DFT results

Formula  Space group  Functional  Bulk modulus B_0 [GPa]
rhombohedral In2MnMoO6  R3  PET-OMat-S (machine-learned potential)  141